Calculated properties

[DD-PBE0 on HSE06 geometries] wurtzite GaN (space group P6₃mc, no. 186), (Si_Ga + Mn_Ga) complex, Q = 0, S = 5/2, point group ~Cs: total gallium spin population = 0.11 electrons, total manganese spin population = 4.53 electrons, total nitrogen spin population = 0.34 electrons, total silicon spin population = 0.01 electrons